Computed values

a collision-limit estimate on ωB97M-V//PBE0-D3(BJ) gives the gas-phase reaction [YH3]2 → 2 YH3 (remark: not checked against measurements) a log10 of the upper limit to the high-pressure-limit rate constant (s⁻¹) at 200 °C of -10.4, a log10 of the upper limit to the high-pressure-limit rate constant (s⁻¹) at 300 °C of -5.2 and a log10 of the upper limit to the high-pressure-limit rate constant (s⁻¹) at 400 °C of -1.6.
PBE0-D3(BJ)/SMD//B3LYP-D4 gives the aqueous cleavage of the Si-Si bond of Si(BH3⁻)(SiH3)(OH)-SiH3 (a cluster model of silicon with boron) by F⁻ (3 further explicit waters, etchant at 1 mol/L, direct path with no adduct) (remark: this method missed its lab check; continuum solvation is poor at so high a charge) a ΔG‡ at 25 °C (maximum rise in G from the reactants or any prior minimum) of 91.5 kJ/mol and a common logarithm of the transition-state theory (TST) rate per bond per second in 1 molar etchant at 25 °C of -3.2.
B2GP-PLYP-D3(BJ)//ωB97X-D3(BJ) predicts that the gas-phase dissociative electron attachment e⁻ + HfCl4 → HfCl3⁻ + Cl (remark: not checked against measurements) has a thermodynamic threshold energy at 0 K of 3.92 eV.
DFT (r2SCAN) gives an Al substitutional on Hf paired with a N substitutional on O in m-HfO2 (in its lowest form at each charge) (remark: not checked against measurements) a relaxation volume ΔV_rel of the +2 charge state, Fermi energy at the valence band edge of -1.5 Å³, a relaxation volume in charge state +2 with the Fermi level at the conduction band minimum of 0.2 Å³, a dE_f/dε_∥ ((001) biaxial strain, tension positive, charge state +2, EF = E_VBM) of -76 meV/% and a strain derivative of the defect formation energy under uniaxial tension along [100], charge state +2, Fermi level at the VBM of -29 meV/%.